First-principles data

Calculations on SrVO3 in C2221 with r2SCAN yield an incompressibility of 143 GPa.
Calculations on NaTiOF3 in Cmc21 with r²SCANh yield a net magnetic moment μ of 0.00 μB per atom.